Calculated properties

| Compound | Space group | Case | Functional | Remark | Result |
|---|---|---|---|---|---|
| the reaction CHCHC* → CHCC* + H* on N-terminated ε-TaN(10-11) | - | - | optB88-vdW//rev-vdW-DF2 | the same calculation in rev-vdW-DF2 missed its lab check; a much lower path may exist | forward activation barrier from the adsorbed reactant 1.59 eV |
| InGaZnO4 in a low-density amorphous state at 4.75 g/cm³ | - | Ga atom (bonded to 4 O; 2.94 Å from the defect) at an O vacancy (charge 0; the missing O was bonded to 1 In, 2 Ga and 1 Zn; nearest metals Ga at 1.6 Å, In at 2.1 Å, Ga at 2.2 Å, Zn at 2.5 Å and Ga at 2.9 Å) | r²SCAN | not checked against measurements; a learned potential made the glass; with the core hole its sign may differ | Ga 1s BE shift (initial state only) vs. mean Ga BE of the defect-free film -0.43 eV; initial-state Ga 1s core-level shift (CLS) from the same atom's binding energy in the pristine structure -0.09 eV |
| titanium carbide | No. 225 | vacancy-mediated Si diffusion, occupying the C lattice site, associated with a missing C atom | RPBE on r2SCAN geometries | not checked against measurements; activation energies built on it missed their lab check | E_m (3D) 1.91 eV; peak energy of the highest impurity–vacancy exchange step, measured from the most strongly bound impurity–vacancy pair 1.36 eV |
| gaseous AlH2(hfac) | - | hfac: hexafluoroacetylacetonate | PBE0-D3(BJ) | - | dipole moment μ 2.09 D; HOMO energy level -8.00 eV; calculated HOMO–LUMO separation 4.37 eV; zero-point vibrational energy 216.6 kJ mol⁻¹; standard-state entropy at 298 K 476 J/(mol K) |
| Hf in place of Zr at the 180° domain wall on (110) in polar orthorhombic (Pca21) Hf0.5Zr0.5O2 | - | with the tetragonal pattern reversed and the polar layers in register, cations ordered in planes that alternate along c, charge 0, defect at (0.5, 0, 0.5) of the non-polar parent's cell, one defect per 74 Å² of wall, wall moving with oxygen crossing the cation plane | HSE06 on r2SCAN+rVV10 geometries | not checked against measurements; depends on the cell's width | migration barrier for the domain-wall step through the defect, easier direction 0.257 eV; domain-wall step barrier through the defect, harder direction 0.283 eV; maximum cumulative energy rise as the domain wall passes the defect, easier direction 0.301 eV; overall migration barrier of the domain wall past the defect in the harder direction 0.308 eV; DW migration barrier, defect-free, same wall area 0.283 eV |
| an adlayer of CO on Ni(111) | - | 0.85 nm² cell | RPBE//rev-vdW-DF2 | not checked against measurements; the surface itself rearranges; a forced packing, past saturation | ΔE_ads per adsorbate (mean, 16.5 nm^-2, negative = exothermic) -0.36 eV |
| adsorbate-free W(110) against non-crystalline Si3N4 with 4.3 NH2 and 4.3 NH per square nanometre | - | initial uptake of HfCl4 after the inhibitor thiophene (100 Pa; a layer with a one-molecule gap in each cell wherever it stays), precursor pressure of 10 Pa | transition-state theory on rev-vdW-DF2//r2SCAN+rVV10 (no better than guessing on published processes) | this method missed its lab check on sticking probabilities; first steps on ideal surfaces, not a film's selectivity; one patch of a glass that a learned potential made; the slab has a lower form; this approach missed its lab check on selectivity; uptake on Si3N4 may be too high; uptake on W(110) may be too high | decadic logarithm of the uptake rate ratio r(W(110))/r(Si3N4) at 150 °C 0.0; decadic logarithm of the uptake rate ratio r(W(110))/r(Si3N4) at 250 °C 0.0 |
| cleavage of fluorine from surface-bound TaF3, with TaF2 and F both staying adsorbed, on Al3Ta(110) terminated by aluminum | - | - | rev-vdW-DF2 | - | transition-state Ta–F bond length for the bond being broken 2.82 Å; abs(ν_imag) at the TS, rigid slab 70 cm⁻¹; q_Bader(ads) at the TS -1.81 e; change in forward activation energy on including zero-point energy -0.01 eV |
| clean (0001) surface of ruthenium | - | reaction Si(nBu)(OH)3 → C4H11O3Si* + H* (by O-H scission; Si(nBu)(OH)3 = butyltrihydroxysilane), cell footprint 1.01 nm² | r2SCAN+rVV10 | this method missed its lab check on barriers | transition-state energy relative to the adsorbed state 0.48 eV; saddle-point energy relative to the isolated reactants -1.22 eV |
| an isolated pair of neutral Hf atoms | - | lowest electronic state found, the interaction energy over the bare nuclei's repulsion | scalar-relativistic r2SCAN | not checked against measurements; lacks spin-orbit coupling, which matters here | screening function at r = 1.1 Å 0.00227; screening function at r = 1.2 Å 0.00153; screening function at r = 1.3 Å 0.00103; screening function at r = 1.4 Å 0.000683; screening function at r = 1.5 Å 0.000437; screening function at r = 1.6 Å 0.000268 |
| beta-silicon nitride | - | (O_i–O_i) defect complex, charge 0, on the N site with 3 Si at 1.73 to 1.74 Å, atom: N with 1 N at 1.25 Å and 1 Si at 1.72 Å, part of the defect | r2SCAN ΔSCF | such values missed their lab check; less sure, as charge may have moved towards the hole | N 1s binding energy minus its site-averaged value in the defect-free lattice 1.23 eV; screening contribution to the N 1s binding-energy shift vs. the nitrogen site average in the pristine crystal -0.84 eV |
| TiN | Fm-3m | interstitial O, under 1 bar each of H2O and H2, if no compound forms | r2SCAN+rVV10 on rescaled r2SCAN geometries | not checked against measurements | log₁₀ solubility of O (O/host atomic ratio) at 100 °C -60.1; log₁₀ solubility of O (O/host atomic ratio) at 400 °C -34.5; log₁₀ solubility of O (O/host atomic ratio) at 800 °C -22.4 |
| AA-stacked bilayer WSe2 (parallel, AbA AbA) | - | 8 GPa pressure applied perpendicular to the layers, first letter is the lowest site, anion sites in capitals | r2SCAN+rVV10 | not checked against measurements | stacking energy (enthalpy) relative to AbA BcB 331.92 meV per unit cell; van der Waals gap (distance between facing atomic planes) 3.294 Å |
| SiH3SiH(ads) → SiH3(ads) + SiH(ads) on NiSi2(111) with Si termination | - | - | rev-vdW-DF2 | - | breaking Si–Si bond length in the transition state 2.67 Å; abs(ν_imag) at the TS, rigid slab 124 cm⁻¹; q_Bader(ads) at the TS 0.12 e; change in forward activation energy on including zero-point energy -0.04 eV |
| amorphous InGaZnO_x (In/Ga/Zn molar ratio 1/2/1) | - | Ga atom (with a share of the trapped electrons; neighbours O at 1.89, 1.94 and 1.95 Å; nearest metal In at 2.81 Å; 1.81 Å from the defect) at an O vacancy holding one H (charge -1; as H on metal; the missing O was bonded to 1 In, 2 Ga and 1 Zn; nearest metals Ga at 1.8 Å, In at 2.0 Å, In at 2.2 Å, Zn at 2.5 Å and In at 3.2 Å) | LAK ΔSCF on r2SCAN geometries | not checked against measurements; a learned potential made the glass; the structure isn't a minimum in HSE06; metals trap two of the electrons, and in HSE06 such forms are almost never as stable as charge +1; without the cell's charged background, about 0.2 eV higher per unit of positive charge | Ga 2p core-level binding energy shift relative to the Ga average in the defect-free film -0.83 eV |
| YF3(010) | - | ligand transfer F* + AlCl(CH3)2 → CH3* + AlFCl(CH3), which hands CH3 to a top Y atom (originally bonded to 8 F), 1.66 nm² cell | rev-vdW-DF2//r2SCAN+rVV10 | not checked against measurements | adsorption energy E_ads prior to reaction, with negative values for exothermic adsorption -1.29 eV; ΔE_r from isolated reactants to desorbed products 0.93 eV; ΔE_rxn (separated reactants → adsorbed products, before desorption) -0.89 eV; desorption energy (E_des) of the gas-phase product 1.82 eV |
| amorphous In-Ga-Zn oxide (In:Ga:Zn = 2:1:3) | - | O atom (bonded to 2 In and 1 Ga; 1.78 Å from the defect) at interstitial H (charge +1; as a hydroxyl; nearest metals Ga at 2.4 Å, In at 2.6 Å, In at 2.7 Å, In at 2.8 Å and In at 3.1 Å) | r²SCAN | such values missed their lab check; a learned potential made the glass | ¹⁷O QCC (C_Q) 3.92 MHz; electric field gradient asymmetry parameter 0.41 |
| free pair of neutral nitrogen and vanadium atoms | - | lowest of the calculated electronic states | scalar-relativistic r2SCAN | - | highest occupied orbital eigenvalue ε_H at 0.35 Å -2.44 eV; highest occupied orbital eigenvalue ε_H at 0.4 Å -1.37 eV; highest occupied orbital eigenvalue ε_H at 0.45 Å -2.86 eV; highest occupied orbital eigenvalue ε_H at 0.5 Å -2.87 eV; highest occupied orbital eigenvalue ε_H at 0.6 Å -2.88 eV; highest occupied orbital eigenvalue ε_H at 0.7 Å -2.94 eV |
| aqueous cleavage of the Si-N bond of Si(NH2)3-NH2 (a cluster model of silicon nitride) by acetic acid | - | explicit solvation by 3 further H2O, 1 mol dm⁻³ etchant, by an associative mechanism | ωB97M-V/C-PCM//B3LYP-D4 | this method missed its lab check | ΔG(separated reactants → reactant complex) at 25 °C 19.9 kJ mol⁻¹; ΔG of TS1 for Si-O bond formation at 25 °C with respect to the separate reactants 34.5 kJ mol⁻¹; ΔG_IM relative to the sum of the isolated reactants (adduct intermediate, T = 25 °C) -1.1 kJ mol⁻¹; free energy of the second transition state (Si–N bond breaking) relative to the isolated reactants at 25 °C 16.0 kJ mol⁻¹; ΔG of the product complex vs. separated reactants (25 °C) -56.6 kJ mol⁻¹ |
| Cu2Al3 | No. 164 | Cu_i, interstitial void site, not a split interstitial, lowest-energy configuration found | PBEsol + dilute-defect thermodynamics | not checked against measurements | effective formation energy at 300 °C in the stoichiometric crystal 0.35 eV; effective defect formation energy E_f,eff from the local Arrhenius slope of concentration at 300 °C, off-stoichiometric with 0.2 at.% excess Al 0.39 eV; effective defect formation energy E_f,eff from the local Arrhenius slope of concentration at 300 °C, off-stoichiometric with 0.2 at.% excess Cu 0.32 eV |
| *Mo(NH)Cl3 → *MoCl3 + *NH on β-Mo2N(001) (Mo/N-terminated) | - | - | harmonic transition-state theory on optB88-vdW//rev-vdW-DF2 | the same calculation in rev-vdW-DF2 missed its lab check on barriers; a much lower path may exist | base-10 logarithm of the per-site reverse rate constant in s⁻¹ at 300 °C and unit coverages 4.3 |
| octafluorocyclobutane adsorbed on fluorinated monoclinic HfO2(-111), with 18.3 F per nm² | - | molecular adsorption, coverage 0.76 nm⁻² | r2SCAN+rVV10 | not checked against measurements; the surface is metastable, as it has a lower form | electronic adsorption energy ΔE_ads, exothermic negative -0.50 eV |
| Al0.67Sc0.33N in the zinc blende structure with beryllium occupying 8.33% of the cation sites and oxygen 8.33% of the anion sites | - | cell and ions relaxed to zero stress, single Al28Sc16Be4N44O4 SQS cell | r²SCAN | not checked against measurements | a lattice parameter 4.514 Å |
| gas-phase dissociative ionization e⁻ + Ru(CO)3(PMe3) → Ru(CO)2(PMe3)⁺ + CO + 2 e⁻ | - | - | B2GP-PLYP-D3(BJ)//ωB97X-D3(BJ) | not checked against measurements | 0 K thermochemical limit for the reaction 8.68 eV |
| cesium-I | - | r2SCAN-relaxed structure | r2SCAN+SOC + Boltzmann transport with a constant mean free path | the same calculation in r2SCAN missed its lab check | ordinary Hall coefficient R_0 in the weak-field limit at 295 K (negative for electron-like carriers) -7.65 ×10⁻¹⁰ m³/C |
| gaseous PH2(SMe) | - | name: (methanethiolato)phosphine | CCSD(T)//ωB97X-D3(BJ) | not checked against measurements; the ion is at best metastable | adiabatic electron affinity EA_ad -0.19 eV; E(neutral) − E(anion) at the anion's equilibrium geometry 1.07 eV |
| [Hf(OH)6]²⁻ + C2H5NO2 ⇌ [Hf(C2H4NO2)(OH)5]²⁻ + H2O in water | - | ligand, in any protonation state: glycinate | PBE0-D3(BJ)/SMD//B3LYP-D4 with 12 explicit outer waters | not checked against measurements, and ωB97M-V/SMD's mean absolute error on binding constants is 1.8 log units; a structure keeps a stray imaginary mode | common logarithm of the reaction equilibrium constant at 25 °C 3.3 |
| gas-phase conversion of CuI to Cu(SiH3) via silylation by Si2H6 with release of SiH3I | - | - | transition-state theory with Eckart tunneling on ωB97M-V//ωB97X-D3(BJ) | not checked against measurements; overstated, as the saddle lies below the reactants | log10 k at 100 °C (high-pressure limit, k in cm³ molecule⁻¹ s⁻¹) -14.0; log10 k at 200 °C (high-pressure limit, k in cm³ molecule⁻¹ s⁻¹) -13.8; log10 k at 300 °C (high-pressure limit, k in cm³ molecule⁻¹ s⁻¹) -13.6; log10 k at 400 °C (high-pressure limit, k in cm³ molecule⁻¹ s⁻¹) -13.5 |
| layered hexagonal (held flat) Al0.67Sc0.33N with Ti on 12.5% of the cation sites and compensating vacancies on 4.17% of the cation sites | - | stress-free, one quasi-random Al24Sc16Ti6N48 cell | r2SCAN+rVV10 | not checked against measurements | ΔE vs. wurtzite (B4) 12.1 meV per formula unit |
| tetragonal (P42/nmc) ZrO2 with Y on 6.25% of the cation sites and compensating vacancies on 1.56% of the O sites | - | clamped to the polar phase's (001) plane at +1% biaxial strain, in its own lowest orientation, one quasi-random Zr30Y2O63 cell | r2SCAN+rVV10 | this method missed its lab check | mean static k value at fixed strain 57.6; static permittivity normal to the film at fixed strain, with its fourfold axis in the film's plane 73.3; smallest principal value of ε_r^S (static) 19.8; intermediate principal component of the static permittivity tensor (clamped) 65.5; largest principal static dielectric constant at fixed strain 87.6 |
| thermal ALD of TiSi2 on Si-terminated C49-TiSi2(021) (axes a < c < b) from TiI4, then SiH4, then H2 | - | doses: 10 Pa for 2 s then 100 Pa for 10 s then 100 Pa for 10 s, with 5 s purges | a mean-field microkinetic model on r2SCAN+rVV10//rev-vdW-DF2 (worse than guessing on published processes) | this model missed its lab check; some by-products' volatility is assumed; self-limited growth | net Si GPC at 300 °C 0.46 atoms/nm²; net Ti GPC at 300 °C 0.23 atoms/nm²; net Si GPC at 400 °C 1.9 atoms/nm²; net Ti GPC at 400 °C 0.92 atoms/nm² |
| gallium zinc oxide (amorphous, 1 Ga per 5 Zn) | - | Ga atom (bonded to 4 O; 2.97 Å from the defect) at an O vacancy holding one H (charge +1; as H on metal; the missing O was bonded to 4 Zn; nearest metals Zn at 1.7 Å, Zn at 2.1 Å, Zn at 2.7 Å, Zn at 2.7 Å and Ga at 3.2 Å) | r²SCAN | such values missed their lab check; a learned potential made the glass; the sign means little, as η is near 1 | ⁷¹Ga NMR quadrupolar coupling parameter C_Q 17.6 MHz; electric field gradient asymmetry parameter 0.98 |